SrAuP (P213), (001) surface, 6.5 Å film; r2SCAN+SOC (remark: doubtful: it includes the strain energy of another functional's geometry); surface energy σ: 0.77 J m-2
Hf4CN3 (P-3m1), (10-10) surface, 13.6 Å film; HSE (remark: doubtful: it includes the strain energy of another functional's geometry); surface energy σ: 2.41 J m-2